{"compound": "GaAl2P2Sb", "space_group": "I-4m2", "method": "PET-OMat-S (machine-learned potential)", "ΔHf [eV/atom]": -0.34}
{"compound": "platinum antimonide Pt4Sb", "space_group": "I4/m", "method": "LDA", "calculated band gap Eg [eV]": 0.00}
{"compound": "Y-Zn-Co compound Y2ZnCo3", "space_group": "R-3m", "method": "PET-OMat-S (machine-learned potential)", "incompressibility [GPa]": 93}
{"compound": "Y2ZnGa3Al4", "space_group": "P-4m2", "method": "r2SCAN", "D_calc [g/cm³]": 4.933, "avg. NN distance rNN [Å]": 2.640, "length of lattice vector a [Å]": 4.160, "length of lattice vector c [Å]": 10.90, "mean distance between the yttrium site and the 16 closest atoms [Å]": 3.306}
{"compound": "PdGeS4", "space_group": "P2/m", "method": "r2SCAN", "calculated band gap Eg [eV]": 0.48}
{"compound": "Be-Ti compound BeTi", "space_group": "Pm-3m", "method": "PBEsol", "vL (polycrystal) [km s⁻¹]": 7.797, "transverse elastic wave velocity in the polycrystal [km s⁻¹]": 4.490, "elastic-constant Debye temperature TD [K]": 643.9}
{"compound": "In3Ga2Al2P7", "space_group": "I-4m2", "method": "HSE06", "mean atomic volume [Å3/atom]": 22.6}
{"compound": "K3GeSe3", "space_group": "C2/m", "system": "(010) biaxial strain, ε = -3.6%", "method": "GW (G₀W₀@r2SCAN)", "calculated direct band gap [eV]": 3.784}
{"compound": "nickel aluminum germanide NiAlGe", "space_group": "F-43m", "system": "+2.4% [110] uniaxial strain", "method": "r2SCAN", "D_calc [g/cm³]": 5.953, "avg. NN distance rNN [Å]": 2.417, "smallest first-neighbour distance of nickel [Å]": 2.417, "maximum distance from Ni to its first-shell neighbors [Å]": 2.443, "average strain perpendicular to the loading direction [%]": -0.636}
{"compound": "AgBS2", "space_group": "C2/c", "system": "(001) biaxial strain, ε = -3%", "method": "ωB97X", "calculated band gap Eg [eV]": 7.25}
{"compound": "AlB2N2P", "space_group": "I-4m2", "method": "r2SCAN", "calculated direct band gap [eV]": 1.597}
{"compound": "cesium scandium bismuth telluride Cs2ScBiTe4", "space_group": "P2/m", "method": "r2SCAN", "ΔHf [eV/atom]": -1.10}